Simulation summary

## W$_{2}$ZrS$_{6}$ (P3m1, No. 156), -1% biaxial strain parallel to (0001)
PBE+D3(BJ) results
lattice strain Δd/d$_{0}$ of the (0001) planes: 0.370 %

## 1T-rhodium ditelluride, +1.2% biaxial strain parallel to (0001)
PBEsol results
lattice strain Δd/d$_{0}$ of the (0001) planes: -1.294 %

## rhombohedral BaTiO3 (R3m), +4.5% biaxial strain in the (0001) plane
PBEsol results
lattice strain Δd/d$_{0}$ of the (0001) planes: -1.037 %

## NbMnSi (P-62m), +1.5% biaxial strain in the (0001) plane
PBEsol results
lattice strain Δd/d$_{0}$ of the (0001) planes: -1.940 %